crystal, symmetry, case, method, remark, result
Ru2PtAl3, -, "(101) surface slab, approximately 11 Å thick, {310} in cubic notation, with silicon replacing the outermost aluminum", DFT (PBEsol), -, workfunction 4.36 eV
MgCuSb, "Cmc2_1, No. 36", "neutral antisite magnesium on the antimony sublattice, 24-atom host supercell", DFT (r2SCAN), -, "near-Fermi-level density of states (DOS, window half-width ≈ 0.4 eV) 0.167 states/eV per atom"
KZrSe2F(010) slab, "P2_1/m, No. 11", 3.8-Å-thick slab, HLE16, -, ionization potential (IP) 7.02 eV
copper niobate, "P-1, No. 2", -, HLE16, not the ground state, magnetic moment 0.11 μB per atom